Si at the Σ11 (113)[1-10] symmetric tilt grain boundary in fcc Rh, one solute atom per 0.84 nm²
functional: RPBE
remark: only its sign in r2SCAN was checked against measurements
Rice-Wang change in the work of separation per solute atom (negative if embrittling) (solute at its most stable site on either fracture surface): -0.44 eV

S at the coincidence-site interface joining Mo(110) to TiN(001), interfacial solute density of one atom per 0.84 nm², 12:10 surface cells in coincidence at 26.2°, TiN side strained by -1.9% and -4.1%
functional: DFT-r2SCAN
remark: this method missed its lab check; an idealized interface, with no sites tried inside the TiN; the fracture surfaces are metastable
Rice-Wang change in the work of separation per solute atom (negative if embrittling) (solute on the TiN fracture surface): 0.96 eV
change in the work of separation per area (solute on the TiN fracture surface): 0.18 J/m²

interstitial C at the coincidence interface of tetragonal WSi2(110) with N-terminated TiN(111), one solute atom per 0.71 nm², matched at 4:9 surface cells, rotated by 0.2°, TiN strained by 1.2% and 0.4%
functional: DFT-r2SCAN
remark: this method missed its lab check; an idealized interface, with no sites tried inside the TiN
Rice-Wang change in the work of separation per solute atom (negative if embrittling) (solute on the WSi2 fracture surface): -0.37 eV
change in the work of separation per area (solute on the WSi2 fracture surface): -0.08 J/m²

Ir (fcc) sigma-3 (112)[1-10] symmetric tilt grain boundary containing Cl, solute coverage of one atom per 0.72 nm²
functional: RPBE
remark: only its sign in r2SCAN was checked against measurements
Rice-Wang change in the work of separation per solute atom (negative if embrittling) (solute at its most stable site on either fracture surface): -5.17 eV

interstitial O at the Σ7 (321)[-111] symmetric tilt grain boundary in CsCl-type RuAl, solute coverage of one atom per 1.00 nm²
functional: RPBE
remark: not checked against measurements
Rice-Wang change in the work of separation per solute atom (negative if embrittling) (solute left where the cleavage finds it): -1.29 eV

O at the coincidence interface of Rh(111) with O-terminated α-quartz SiO2(0001), one solute atom per 0.81 nm², matched at 13:4 surface cells, rotated by 13.9°, SiO2 strained by -1.5% and -1.5%
functional: DFT-r2SCAN
remark: this method missed its lab check; an idealized interface, with no sites tried inside the SiO2; the host has moments that may be an artifact; the fracture surfaces are metastable; the bare oxygen-rich face may have a lower form
Rice-Wang change in the work of separation per solute atom (negative if embrittling) (solute on the Rh fracture surface): -1.13 eV
change in the work of separation per area (solute on the Rh fracture surface): -0.22 J/m²

N incorporated interstitially at the interface of a commensurate heterostructure of tetragonal WSi2(110) and Ta-terminated WC-type TaN(0001), interfacial solute density of one atom per 0.71 nm², 4:9 surface cells in coincidence at 0.2°, TaN side strained by 3.1% and 2.3%
functional: DFT-r2SCAN
remark: this method missed its lab check; an idealized interface, with no sites tried inside the TaN; the host has moments that may be an artifact; the conductor would break within itself first
Rice-Wang change in the work of separation per solute atom (negative if embrittling) (solute on the TaN fracture surface): -1.81 eV
change in the work of separation per area (solute on the TaN fracture surface): -0.41 J/m²

interstitial O at the Si-terminated CoSi2(111)/Ta-terminated WC-type TaN(0001) coincidence interface, interfacial solute density of one atom per 0.86 nm², 7:12 surface cells in coincidence at 10.9°, TaN side strained by -2.2% and -2.2%
functional: RPBE
remark: the same calculation in r2SCAN missed its lab check; an idealized interface, with no sites tried inside the TaN; the conductor would break within itself first
Rice-Wang change in the work of separation per solute atom (negative if embrittling) (solute on the TaN fracture surface): -2.98 eV

Nb at the coincidence interface of Mo(110) with Ru(0001), one solute atom per 1.05 nm², matched at 15:16 surface cells, rotated by 24.7°, Ru strained by 3% and 0.9%
functional: DFT-r2SCAN
remark: this method missed its lab check; an idealized interface, with no sites tried inside the Ru
Rice-Wang change in the work of separation per solute atom (negative if embrittling) (solute on the Mo fracture surface): -0.04 eV
change in the work of separation per area (solute on the Mo fracture surface): -0.01 J/m²

B at the Σ19 (116)[1-10] symmetric tilt grain boundary in bcc Mo, one solute atom per 0.61 nm²
functional: RPBE
remark: only its sign in r2SCAN was checked against measurements
Rice-Wang change in the work of separation per solute atom (negative if embrittling) (solute at its most stable site on either fracture surface): 0.35 eV

P segregating to the (21-31) twin boundary of hexagonal close-packed Ru, solute coverage of one atom per 0.93 nm²
functional: RPBE
remark: only its sign in r2SCAN was checked against measurements
Rice-Wang change in the work of separation per solute atom (negative if embrittling) (solute left where the cleavage finds it): -1.11 eV

silicon impurity at the CSL Σ5 (210)[001] symmetric tilt boundary in fcc copper, solute coverage of one atom per 0.86 nm²
functional: DFT-r2SCAN
remark: only its sign was checked against measurements
Rice-Wang change in the work of separation per solute atom (negative if embrittling) (solute left where the cleavage finds it): -0.02 eV
change in the work of separation per area (solute left where the cleavage finds it): 0.00 J/m²

interstitial H at the coincidence interface of NiAl(110) with O-terminated α-quartz SiO2(0001), one solute atom per 1.74 nm², matched at 15:8 surface cells, rotated by 30°, SiO2 strained by 2.9% and 0.8%
functional: DFT-PBEsol
remark: the same calculation in r2SCAN missed its lab check; an idealized interface, with no sites tried inside the SiO2; the partner has distorted; the conductor would break within itself first; the fracture surfaces are metastable; the bare oxygen-rich face may have a lower form
Rice-Wang change in the work of separation per solute atom (negative if embrittling) (solute on the NiAl fracture surface): 0.00 eV

Al at the coincidence interface of Ir(111) with Ta-terminated WC-type TaN(0001), one solute atom per 1.02 nm², matched at 16:13 surface cells, rotated by 13.9°, TaN strained by 2.7% and 2.7%
functional: DFT-r2SCAN
remark: this method missed its lab check; an idealized interface, with no sites tried inside the TaN; the host has moments that may be an artifact; the conductor would break within itself first
Rice-Wang change in the work of separation per solute atom (negative if embrittling) (solute on the TaN fracture surface): 1.08 eV
change in the work of separation per area (solute on the TaN fracture surface): 0.17 J/m²

substitutional W on the Ni site at the Σ3 (112)[1-10] symmetric tilt grain boundary of CsCl-type NiAl, solute coverage of one atom per 0.80 nm²
functional: DFT-r2SCAN
remark: not checked against measurements
Rice-Wang change in the work of separation per solute atom (negative if embrittling) (solute at its most stable site on either fracture surface): 0.10 eV
change in the work of separation per area (solute at its most stable site on either fracture surface): 0.02 J/m²
free-surface segregation energy from a substitutional site in bulk NiAl (negative if bound) (solute at its most stable site on either fracture surface): -0.50 eV

interstitial O at the (103)[010] symmetric tilt grain boundary in C11b WSi2, one solute atom per 1.00 nm²
functional: DFT-PBEsol
remark: not checked against measurements
Rice-Wang change in the work of separation per solute atom (negative if embrittling) (solute at its most stable site on either fracture surface): -3.28 eV